Q: What does a learned potential give for S0.558As0.27Te0.122Si0.05 glass?
A: The mass per unit volume is 3.193 g/cm³, the total atom concentration is 34.881 atoms/nm³ and the mean coordination number ⟨r⟩ is 2.385.